Simulation summary

scalar-relativistic ωB97M-V predicts that the C + Te system (two neutral atoms in free space) (lowest-energy state found, with respect to the isolated atoms) (remark: not checked against measurements) has an interaction energy at a separation of 1.6 Å of -2.565 eV and an interaction energy at a separation of 1.8 Å of -4.453 eV. r2SCAN+rVV10//rev-vdW-DF2 gives the dissociation of adsorbed N(CH$_3$)$_3$ into adsorbed CH$_3$N(CH$_2$)CH$_3$ and H on W(110) (remark: not checked against measurements) a reaction energy with each species adsorbed separately of -1.06 eV. DD-r2SCAN predicts that the Si–vacancy complex (Si$_{Al}$–V$_{O}$) in θ-aluminum(III) oxide (lowest-energy configuration for each charge state) (remark: not checked against measurements) has a (+/0) defect level above the top of the valence band of 6.74 eV, a dε(+1/0)/dP, referenced to the VBM of 3 meV/GPa and a shift per unit pressure of the (+1/0) trap depth measured from the conduction band edge, E$_C$ − E$_T$ of 42 meV/GPa. harmonic transition-state theory on r2SCAN+rVV10//rev-vdW-DF2 predicts that the reaction Al(N(CH3)2)F2* → AlF2* + N(CH3)2* on Al-terminated γ-TiAl(110) (remark: the same calculation in rev-vdW-DF2 missed its lab check on barriers; the slab's lower magnetic state isn't used) has a log10(k$_f$/s⁻¹) at 200 °C of 2.0, a log10(k$_f$/s⁻¹) at 300 °C of 4.0, a log10(k$_f$/s⁻¹) at 400 °C of 5.4, a log10 of the reverse rate coefficient in s⁻¹ per surface site at 300 °C, for unit coverages of the reacting species of 8.6 and a common logarithm of the reaction probability per molecule striking the surface from the gas at 300 °C of 0.0. transition-state theory with Eckart tunneling on PW6B95-D3(BJ)//ωB97X-D3(BJ) gives the gas-phase ligand exchange NbCl5 + AlH(CH3)2 → NbHCl4 + Al(CH3)2Cl (remark: not checked against measurements; in ωB97M-V at 300 °C it's limited by collisions, so only an upper bound; overstated, as the saddle lies below the reactants) a log10 k$_{HPL}$ at 100 °C (k in cm³/molecule/s) of -9.5, a log10 k$_{HPL}$ at 200 °C (k in cm³/molecule/s) of -9.4, a log10 k$_{HPL}$ at 300 °C (k in cm³/molecule/s) of -9.4 and a log10 k$_{HPL}$ at 400 °C (k in cm³/molecule/s) of -9.4. DD-PBE0 on HSE06 geometries gives Cl replacing C (Cl$_{C}$) in 3C-carborundum (space group F$\bar{4}$3m, No. 216) (3C polytype, charge +2, spin 1/2, about Td symmetry, nucleus: C with 4 Si at 1.86 to 1.89 Å, 4.49 Å from the atom with the most spin, mean of 12 alike) (remark: the cell is far too small for this state) an A$_{iso}$(¹³C) of 16.2 MHz, a b(¹³C) (where A∥ = a + 2b) of 0.05 MHz and a spin-up minus spin-down electron count in the atom's Voronoi cell of 0.003 electrons. r2SCAN+rVV10//rev-vdW-DF2 gives the elementary step CH$_3$NH$_2$* → CH$_3$NH* + H* at the Al/Co-terminated (110) surface of CoAl (remark: not checked against measurements; the slab's lower magnetic state isn't used) a reaction energy with each species adsorbed separately of -0.42 eV. a collision-limit estimate on ωB97M(2)//PBE0-D3(BJ) gives the gas-phase reaction WOF4(thf) → WOF4 + THF (thf: tetrahydrofuran) (remark: not checked against measurements) an upper limit of log10 k∞ (k∞ in s⁻¹) at 200 °C of 6.9, an upper limit of log10 k∞ (k∞ in s⁻¹) at 300 °C of 8.9 and an upper limit of log10 k∞ (k∞ in s⁻¹) at 400 °C of 10.3. r2SCAN+rVV10 gives the reaction Y-O + H2O → Y-OH + H-O of one molecule with one Y-O bond in non-crystalline Y$_2$Si$_2$O$_7$ (at one 2.26 Å bond picked for a low product, with the attacked Y bonded to 8 O, and the leaving O to 1 Si and 2 Y at angles of 98° and 141° to the bond, before the molecule comes) (remark: a learned potential made the glass) a net atomic charge on the attacked Y (Bader) of 2.32 e and a Bader charge q(O) of the leaving atom of -1.56 e. ωB97X-D3(BJ) gives gaseous TaCl4(NHtBu)⁺ (doublet, cation of: (tert-butylamido)tetrachlorotantalum) (remark: the ion is at best metastable) a minimum center–ligand bond length r(Ta–Cl) of 2.216 angstrom, a maximum centre-to-ligand Ta–Cl distance of 2.292 angstrom, a r(Ta-N) of 2.147 angstrom, a smallest Cl–Ta–Cl bond angle of 97 °, a largest angle subtended at Ta by two Cl atoms of 156 ° and a smallest chlorine–tantalum–nitrogen angle of 78 °. LAK on r2SCAN geometries predicts that β-phase Ga$_2$O$_3$ (C2/m) doped on Ga sites to Al/(Al + Ga) = 1.67 at.% (6.3×10²⁰ Al atoms/cm³) (neutral impurity under periodic boundary conditions, site surrounded by 6 O, site-symmetry group m (C$_s$), cell held at the undoped r2SCAN lattice, without spin-orbit coupling) (remark: not checked against measurements; another form is close in energy, and other methods may prefer it) has a host-band free-carrier count per dopant of 0.00. r2SCAN-D4/SMD//B3LYP-D4 gives cleavage of the Si–O bond in Si(CH$_3$)$_2$(OH)-OSi(OH)$_3$, a molecular model of low-k organosilicate glass, by aqueous H$_3$PO$_4$ (3 additional explicit water molecules, 1 M etchant, direct pathway without adduct formation) (remark: this method missed its lab check) a Δ‡G at 25 °C (greatest increase from the reactants or any preceding local minimum) of 94.9 kJ mol⁻¹ and a log10 of the reaction rate per bond in 1/s from the Eyring equation at 25 °C with 1 M etchant of -3.8. r²SCAN predicts that an O atom (bonded to 2 In, 1 Ga and 1 Zn; 3.46 Å from the defect) at an O vacancy holding one H (charge +1; as H on metal; the missing O was bonded to 2 In, 1 Ga and 1 Zn; nearest metals Ga at 2.0 Å, In at 2.3 Å, Zn at 2.3 Å, In at 2.4 Å and Zn at 3.3 Å) in amorphous InGaZnO$_4$ (a-InGaZnO$_4$) (remark: such values missed their lab check; a learned potential made the glass) has an oxygen-17 quadrupolar coupling C_Q of 1.85 MHz and a quadrupole asymmetry parameter η of 0.56. transition-state theory on HSE06-D3(BJ)//r2SCAN+rVV10 predicts that the reaction OH* + PhPO3H2 → C6H6O3P* + H2O (with further changes of bonds; PhPO3H2 = phenylphosphonic acid) on amorphous HfO$_2$ with 6.7×10¹⁴ OH/cm² (1.19 nm² surface unit cell, gas-phase pressure of 10 Pa) (remark: r2SCAN+rVV10 missed its lab check on sticking probabilities; one patch of a glass that a learned potential made; with estimated vibrations) has an Arrhenius activation energy at 250 °C, relative to the adsorbed state of 0.12 eV, a log10 of the first-order rate constant for reaction of the adsorbed species, in s⁻¹, at 250 °C of 11.3 and a log10 of the reactive uptake coefficient at 250 °C of 0.0. ωB97X-D3(BJ) gives the reactant complex of the gas-phase reaction Si(CH3)3(N(CH3)2) + Si(OH)(OSiH3)3 → Si(OH)(CH3)3 + Si(OSiH3)3(N(CH3)2) (singlet; second reactant: a molecular model of a lone silanol; surface modeled: silica) a scissile Si–N bond distance of 1.76 angstrom, a Si-N MBO (bond broken on reaction) of 0.93, a scissile Si–O bond distance of 1.61 angstrom, a Si-O MBO (bond broken on reaction) of 1.35, a Si-O bond distance (bond that forms during the reaction) of 3.60 angstrom and a Mayer bond order of the new Si–O bond made by the reaction of 0.02. optB88-vdW//rev-vdW-DF2 gives SiF$_2$N(CH$_3$)$_2$* ⟶ SiFN(CH$_3$)$_2$* + F* at the Si-terminated (011) facet of PtSi (lattice constants b < a < c) (remark: not checked against measurements) a reaction energy with each species adsorbed separately of -0.05 eV. ωB97M-V//ωB97X-D3(BJ) predicts that the CH$_2$Br⁺ + CH$_3$⁻ channel in the electron-impact ion-pair dissociation of gas-phase C$_2$H$_5$Br (parent molecule: bromoethane) (remark: not checked against measurements) has a thermochemical onset at 0 K of 12.34 eV. PBE0-D3(BJ)//ωB97X-D3(BJ) gives gaseous MgH(OiPr) (name: hydrido(isopropoxo)magnesium) (remark: not checked against measurements) an ionisation energy (vertical) of 9.13 eV, an adiabatic ionisation potential (AIP) of 8.66 eV, an AEA of 0.37 eV and a vertical detachment energy of the anion of 0.93 eV. scalar-relativistic r2SCAN gives the In + Bi system (two neutral atoms in free space) (lowest-energy spin-unrestricted solution found) a net number of unpaired spins at a separation of 1.8 Å of 0.00, a net number of unpaired spins at a separation of 2 Å of 0.00, a net number of unpaired spins at a separation of 2.2 Å of 2, a net number of unpaired spins at a separation of 2.4 Å of 2 and a net number of unpaired spins at a separation of 2.6 Å of 2. RPBE//rev-vdW-DF2 predicts that loss of one H atom from adsorbed AlHF$_2$ to the surface, forming AlF$_2$* and H*, on Al-terminated Al$_3$Ta(110) (remark: the top lies below the separated reactants or products) has an activation barrier relative to the adsorbed reactant of 0.51 eV and a transition-state energy referenced to the vapour-phase reactant of -1.03 eV. ωB97M-V//ωB97X-D3(BJ) predicts that gaseous Ti(NCO)4 (name: tetrakis(isocyanato)titanium) has a Ti 3d component of the MO hosting the attached electron after geometry relaxation of the anion of 74 %, a N 2p component of the MO hosting the attached electron after geometry relaxation of the anion of 8 %, a C 2p component of the MO hosting the attached electron after geometry relaxation of the anion of 8 %, an O 2p component of the MO hosting the attached electron after geometry relaxation of the anion of 6 %, a share of the attached electron's orbital in the relaxed anion not accounted for by the isolated atoms' occupied shells of 5 % and a √⟨r²⟩ of the excess-electron orbital at the anion's equilibrium structure of 1.6 angstrom. r2SCAN ΔSCF on r2SCAN+rVV10 geometries gives an O atom (bonded to C and Si) of intact adsorbed Si(OEt)4 on clean (110)-oriented NiAl surface (adsorbate coverage of 1.08 per nm²) (remark: not checked against measurements; partly dissociated, with a bond stretched by over 18%) an initial-state part of the O 1s shift (relative to O bonded to C and Si in gaseous Si(OEt)4, after adding the adsorbate-free surface's work function) of 1.24 eV. PBEsol gives a periodically ordered alloy containing 1 Ga_In per 8 In lattice sites in indium monophosphide (space group F$\bar{4}$3m, No. 216) (neutral In$_7$GaP$_8$ supercell, space group F$\bar{4}$3m) a mean a-axis lattice parameter in terms of the host cell of 5.825 angstrom. r2SCAN+rVV10 predicts that (2,4-dimethylpentadienyl)(ethylcyclopentadienyl)ruthenium adsorbed on a full inhibitor layer of butanethiol (bound by BuSH → C4H9S* + ½ H2; 5.7 per nm²) on clean Ru(0001) (1.57 nm² surface unit cell) has a nearest-neighbour distance from the molecule's C to inhibitor H of 2.73 angstrom, a height of the precursor's Ru relative to the undisturbed layer's topmost non-H atom of 3.6 angstrom and an adsorbate net charge from Bader analysis of 0.02 e.